Simulation summary

[PET-MAD-S 1.6 (machine-learned potential)] niobium phosphide in I41md, (110) plane strained biaxially by +1.5%: strain-induced change in total energy = 8.091 meV atom⁻¹, avg. in-plane stress (+ = tension) = 5.383 GPa
[PBEsol] Zn2GeSiN4 in Pc, +2.4% uniaxial strain along [001], other dimensions held: strain-induced change in total energy = 6.386 meV atom⁻¹, axial stress under uniaxial loading (tensile positive) = 8.019 GPa
[GFN1-xTB (tight binding)] ordered Zr0.25Ti0.75O2 in P-4m2, under uniaxial strain of -1.5% in the [110] direction: strain-induced change in total energy = 1.136 meV atom⁻¹, axial stress under uniaxial loading (tensile positive) = -2.230 GPa
[rSCAN] carbon, free-standing 2D crystal, biaxial in-plane strain ε = +1.5%: strain-induced change in total energy = 13.74 meV atom⁻¹, mean normal membrane stress (tension positive) = 6.127 N/m
[r²SCAN] ordered ScIn0.5Ga0.5Se3 in R3, (0001) plane strained biaxially by +1%: strain-induced change in total energy = 1.736 meV atom⁻¹, avg. in-plane stress (+ = tension) = 1.198 GPa
[PET-OMAD-S (machine-learned potential)] ordered Hf0.75Zr0.25O2 in P-42m, (001) plane strained biaxially by -2.25%: strain-induced change in total energy = 20.32 meV atom⁻¹, avg. in-plane stress (+ = tension) = -13.82 GPa
[rigid-ion Morse (force field)] Mg3ZnO4 in P-43m, -1% biaxial strain in the (001) plane: strain-induced change in total energy = 0.511 meV atom⁻¹, avg. in-plane stress (+ = tension) = -0.699 GPa
[PET-MAD-S 1.6 (machine-learned potential)] WC-type niobium nitride, under uniaxial strain of +2% in the [0001] direction: strain-induced change in total energy = 8.054 meV atom⁻¹, axial stress under uniaxial loading (tensile positive) = 12.13 GPa